## ZrN (zirconium nitride) (Fm-3m), uniaxial deformation normal to the (110) planes, Poisson effect suppressed
DFT (r2SCAN) results
remark: past the first instability in r2SCAN
strain energy (at 36% tensile strain): 1026.7 meV/atom

## bare Pd(111) surface, Cl atom (bonded to 3 Pd of the surface) of reacted HCl (split into Cl (on Pd) and H (on Pd)), surface coverage 0.95 nm⁻²
r2SCAN ΔSCF on r2SCAN+rVV10 geometries results
remark: other products may be lower
core-level Cl 2p3/2 binding energy (from the Fermi level, calibrated to one measured line): 197.94 eV

## polar-oriented GaN with Si3N4 overlayers, N atom (bonded to 1 H at 1.02 Å and 2 Si at 1.69 to 1.72 Å; 2.8 Å from the defect's centre; 2.8 Å into the amorphous Si3N4 from the interface at the Ga face (0001) of GaN) at an N dangling bond (backed by two Si and one Ga) (charge -1; 1.1 Å into the amorphous Si3N4 from the interface at the Ga face (0001) of GaN) in a stack
hybrid DFT (HSE06) results
remark: one small model of the interface
intrinsic-atomic-orbital (IAO) charge of N (ground state): -1.00 e

## Rh (rhodium) (Fm-3m), randomly distributed Ru_Rh substitutional defects, c = 25.0/100 per lattice site
DFT (PBEsol) results
root-mean-square displacement of the atoms from their lattice sites: 0.02 Å
largest principal strain against the perfect crystal at equal volume (in any cell, uncertain by up to 2 points): 0.1 %

## cubic yttrium oxide (Ia-3), aluminum-on-yttrium substitution (Al_Y), Y site, CN = 6 (O), d_avg = 2.28 Å, M = 1 μB (q = +1), 0 μB (q = 0)
HISS + one-dimensional multiphonon theory with HSE06 coupling results
remark: the host also self-traps holes; from an extrapolated curve; such values missed their lab check badly, and real capture can be far faster
direct multiphonon capture cross-section at 300 K (hole capture at charge 0): 4.5e-15 cm²

## reaction Ru(acac)2(CO)2(g) + 2 Al(CH3)3(g) → Ru(s) + 2 Al(acac)(CH3)2(g) + CH3CCH(g) + HCHO(g) + 1/2 O2(g), acac: acetylacetonate
ωB97M-V with measured sublimation enthalpies results
remark: this method missed its lab check
reaction enthalpy at 298 K: -0.14 eV

## reaction Ru(Me-amd)2* → Ru(Me-amd)* + Me-amd* on Al/Ru-terminated RuAl(110), Me-amd: N,N'-dimethylacetamidinate
r2SCAN+rVV10//rev-vdW-DF2 results
remark: the same calculation in rev-vdW-DF2 missed its lab check; the barrier may be far too high, as the path may not begin at the reactant's lowest pose; the slab's lower magnetic state isn't used
activation barrier from the adsorbed reactant: 1.93 eV

## bare GaP(110) slab, etch step *PH2 + *PH → *P + PH3(g) (PH3 forming from PH2 and a neighbouring PH; once the site has reacted with 3 HCl), periodic slab with a lateral area of 1.25 nm²
transition-state theory on RPBE//r2SCAN+rVV10 results
remark: not checked against measurements; the initial surface may have a lower form
log10 of the rate constant of crossing the barrier in s⁻¹ (25 °C): -12.1
log10 of the rate constant of crossing the barrier in s⁻¹ (250 °C): -0.9
log10 of the rate constant of crossing the barrier in s⁻¹ (600 °C): 5.2

## CH3CH(CH2)CH3 adsorbed on Al-terminated γ-TiAl(110) precovered with 4.4 Al(CH3) per nm², 1.37 nm² cell
rev-vdW-DF2 results
remark: this method missed its lab check on clean surfaces
formation energy (against CH4(g) and H2(g)): 2.41 eV
change in adsorption energy from the clean surface (positive if weaker): 0.05 eV

## amorphous Al2O3 surface at a coverage of 7.2 F atoms per nm², surface O atom (bonded to 3 Al; 3.7 Å below the adsorbate-free surface's top heavy atom) beside intact adsorbed GaEt3, surface coverage 0.90 nm⁻²
r2SCAN ΔSCF on r2SCAN+rVV10 geometries results
remark: its lab check passed, but had no case like this; one small patch, and a learned potential made the glass; the surface is metastable, as it has a lower form; a bond of the surface opens
core-level O 1s binding energy (from the vacuum level of the adsorbate-free surface, calibrated to one measured line): 537.49 eV
core-level O 1s binding-energy shift (relative to the substrate's own line): -0.23 eV
initial-state part of the O 1s shift (relative to the substrate's own line): -0.32 eV
final-state (screening) part of the O 1s shift (relative to the substrate's own line): 0.09 eV

## bilayer of GaSe-type GaInS2 (S-Ga-In-S from the bottom) on GaSe sliding from AbbA BaaB to AbbA CbbC stacking, sites labeled bottom to top, uppercase for anions and lowercase for cations, strained to the same lattice parameter
optB86b-vdW results
remark: not checked against measurements
lattice constant: 3.749 Å
change in the electrostatic potential step (vacuum above minus below): 4.1 mV
switchable 2D polarization (half the magnitude of the change in the vertical dipole per area): 0.018 pC/m

## polar orthorhombic (Pca21) HfO2 with Gd on 12.5% of the cation sites and F on 6.25% of the anion sites, stress-free, one quasi-random Hf28Gd4O60F4 cell, lowest unconstrained path found for polarization reversal in 32 formula units
DFT (PBEsol) results
remark: not checked against measurements
switching barrier: 58.6 meV per formula unit

## bare Mo(110) surface, F atom (bonded to Ta, and to 2 Mo of the surface) of intact adsorbed TaF5, surface coverage 0.89 nm⁻²
r2SCAN on r2SCAN+rVV10 geometries results
remark: partly dissociated, with a bond stretched by over 18%
Bader charge of F (ground state): -0.75 e
Bader charge of F (with the core hole, counting its charge): -0.08 e
adsorbate's gain of Bader electrons with the core hole (which overstates the charge transfer): 0.52

## gaseous c-C5H10, name: cyclopentane
binary-encounter-Bethe (BEB) theory on G0W0 levels//ωB97X-D3(BJ) results
remark: not checked against measurements
electron energy at the peak of the ionization cross section: 72 eV

## formation of [Fe(C2H7NO)(OH)(H2O)2]⁺(aq) from [Fe(C2H7NO)(H2O)4]²⁺(aq) with release of H⁺ and H2O into solution, ligand, in any protonation state: ethanolamine
ωB97M-V/C-PCM//B3LYP-D4 with no outer waters and a literature proton hydration energy results
remark: the same calculation in ωB97M-V/SMD missed its lab check
pKa at 25 °C: 6.6

## rutile GeO2 (P42/mnm), Cl migration by the vacancy mechanism, path: the lowest for long-range travel, on O's site, paired with a vacancy of O, charge +3
DFT (PBEsol) results
remark: the pair may not be bound; not checked against measurements
migration barrier: 1.67 eV